| compound | case | theory | remark | result |
|---|---|---|---|---|
| amorphous Ga-Zn-O with Ga:Zn = 5:1 | Zn atom (bonded to 5 O; 3.77 Å from the defect) at an O vacancy holding one H (charge +1; as H on metal; the missing O was bonded to 3 Ga; nearest metals Ga at 2.0 Å, Ga at 2.4 Å, Ga at 2.5 Å, Ga at 3.1 Å and Zn at 3.5 Å) | r²SCAN | not checked against measurements; a learned potential made the glass; without the cell's charged background, about 0.2 eV higher per unit of positive charge; with the core hole its sign may differ | initial-state Zn 1s binding energy relative to the average for zinc in the defect-free film -0.56 eV; Zn 1s binding energy shift without final-state effects, relative to the same atom in the absence of the defect -0.11 eV |
| low-density amorphous InGaZnO4 (4.75 g/cm³) | Zn atom (with a share of the trapped electrons; neighbours O at 1.87 and 1.95 Å; nearest metal Ga at 2.51 Å; 1.34 Å from the defect) at an O vacancy (charge 0; the missing O was bonded to 2 Ga and 1 Zn; nearest metals Zn at 1.3 Å, Ga at 1.6 Å, Ga at 1.7 Å, Ga at 3.5 Å and In at 3.8 Å) | r²SCAN | not checked against measurements; a learned potential made the glass; with the core hole its sign may differ | initial-state Zn 1s binding energy relative to the average for zinc in the defect-free film 1.27 eV; Zn 1s binding energy shift without final-state effects, relative to the same atom in the absence of the defect 1.08 eV |
| amorphous In-Ga-Zn oxide (In:Ga:Zn = 2:1:2) | Zn atom (neighbours O at 1.93, 2.03, 2.05 and 2.14 Å; H at 1.79 Å; nearest metal Zn at 2.88 Å; 1.79 Å from the defect) at interstitial H (charge -1; as H on metal; nearest metals Zn at 1.8 Å, In at 1.8 Å, Zn at 3.0 Å, Ga at 3.0 Å and In at 3.0 Å) | r²SCAN | not checked against measurements; a learned potential made the glass; usually not the lowest form at this charge; includes a lasting rearrangement of the glass; without the cell's charged background, about 0.2 eV higher per unit of positive charge; with the core hole its sign may differ | initial-state Zn 1s binding energy relative to the average for zinc in the defect-free film 0.13 eV; Zn 1s binding energy shift without final-state effects, relative to the same atom in the absence of the defect 0.07 eV |
| amorphous In-Zn-O with In:Zn = 1:2 | Zn atom (bonded to 4 O; to 5 O without the defect; 3.75 Å from the defect) at an O vacancy holding one H (charge -1; as H on metal; the missing O was bonded to 1 In and 3 Zn; nearest metals In at 1.9 Å, Zn at 1.9 Å, Zn at 2.3 Å, Zn at 2.4 Å and Zn at 3.6 Å) | r²SCAN | not checked against measurements; a learned potential made the glass; it may ionize in a larger cell; metals trap two of the electrons, and in HSE06 such forms are almost never as stable as charge +1; without the cell's charged background, about 0.2 eV higher per unit of positive charge; with the core hole its sign may differ | initial-state Zn 1s binding energy relative to the average for zinc in the defect-free film 0.09 eV; Zn 1s binding energy shift without final-state effects, relative to the same atom in the absence of the defect -0.04 eV |
| amorphous In-Ga-Zn oxide (In:Ga:Zn = 3:1:2) | Zn atom (neighbours O at 1.92, 2.00, 2.10, 2.14 and 2.21 Å; nearest metal Ga at 2.97 Å), defect-free, quenched sample 1 | r²SCAN | not checked against measurements; a learned potential made the glass | initial-state Zn 1s binding energy relative to the average for zinc in the defect-free film -0.45 eV |
| amorphous In-Zn-O with In:Zn = 1:3 | Zn atom (bonded to 4 O; 2.99 Å from the defect) at an O vacancy (charge +2; the missing O was bonded to 2 In and 2 Zn; nearest metals Zn at 1.8 Å, Zn at 2.4 Å, In at 2.6 Å, Zn at 2.6 Å and In at 2.7 Å) | r²SCAN | not checked against measurements; a learned potential made the glass; without the cell's charged background, about 0.2 eV higher per unit of positive charge; with the core hole its sign may differ | initial-state Zn 1s binding energy relative to the average for zinc in the defect-free film 0.09 eV; Zn 1s binding energy shift without final-state effects, relative to the same atom in the absence of the defect -0.06 eV |
| amorphous mixed oxide of indium, gallium and zinc in the atomic proportions 1:3:6 | Zn atom (bonded to 5 O; 3.78 Å from the defect) at an O vacancy (charge +2; the missing O was bonded to 1 In, 2 Ga and 1 Zn; nearest metals Zn at 2.3 Å, In at 2.6 Å, Ga at 2.8 Å, Ga at 2.9 Å and Ga at 3.1 Å) | r²SCAN | not checked against measurements; a learned potential made the glass; without the cell's charged background, about 0.2 eV higher per unit of positive charge; with the core hole its sign may differ | initial-state Zn 1s binding energy relative to the average for zinc in the defect-free film -0.08 eV; Zn 1s binding energy shift without final-state effects, relative to the same atom in the absence of the defect 0.35 eV |
| amorphous In-Ga-Zn oxide (In:Ga:Zn = 4:2:3) | Zn atom (bonded to 4 O; 3.27 Å from the defect) at interstitial H (charge -1; as H on metal; nearest metals Zn at 1.8 Å, In at 1.9 Å, Zn at 3.0 Å, Zn at 3.1 Å and In at 3.2 Å) | r²SCAN | not checked against measurements; a learned potential made the glass; usually not the lowest form at this charge; without the cell's charged background, about 0.2 eV higher per unit of positive charge; with the core hole its sign may differ | initial-state Zn 1s binding energy relative to the average for zinc in the defect-free film -0.25 eV; Zn 1s binding energy shift without final-state effects, relative to the same atom in the absence of the defect -0.07 eV |